crystal  system  functional  remark  result
pristine Ru(0001)  reaction HfCpCl3 → Hf(C5H5)Cl2* + Cl* (HfCpCl3 = trichloro(cyclopentadienyl)hafnium) at a full inhibitor layer of bis(dimethylamino)dimethylsilane (bound by SiMe2(NMe2)2 → SiC6H17N2* + ½ H2; 1.9 per nm²), A = 1.57 nm² per cell  rev-vdW-DF2//r²SCAN+rVV10  not checked against measurements; the inhibitors move aside, over an unknown barrier  reaction energy with the products still adsorbed, referenced to the separated reactants -0.91 eV
RuAl(110) with a terrace F coverage of 9.0 nm⁻²  etch step *AlF + *F → AlF2(g) (the Al is an adatom, and takes F from the terrace), surface area of 1.00 nm² per cell  r²SCAN+rVV10  not checked against measurements; r2SCAN+rVV10's magnetism here may be an artefact  energy change of the surface reaction up to the adsorbed products, without desorption -0.35 eV